(100) LaNiBN surface (P4/nmm), 7.5 Å slab by GGA-PBEsol (remark: doubtful: it includes the strain energy of another functional's geometry) → γ_surf 1.9 J/m²
(100) Sr2ZrTiO6 surface (I4/m), 8.4 Å slab by GGA-PBE (remark: doubtful: it includes the strain energy of another functional's geometry) → γ_surf 1.0 J/m²
(11-20) In3As2Sb surface (P3m1), 6.6 Å slab by GGA-PBEsol → γ_surf 0.5 J/m²
(10-10) NiAs-type NiTe surface (P6_3/mmc), 10.3 Å slab by DFT-LDA (remark: doubtful: it includes the strain energy of another functional's geometry) → γ_surf 0.8 J/m²
(100) NiPdGe2 surface (Pmn2_1), 7.0 Å slab by GGA-PBEsol → γ_surf 1.5 J/m²
(010) TlTaS3 surface (Pnma), 5.2 Å slab by PET-OMat-S (machine-learned potential) → γ_surf 0.3 J/m²
(11-20) WP surface (P-6m2), 11.2 Å slab by GGA-PBEsol → γ_surf 2.6 J/m²
NbAs (I41md), (110) surface, 6.1 Å film by DFT-LDA (remark: doubtful: it includes the strain energy of another functional's geometry) → γ_surf 2.2 J/m²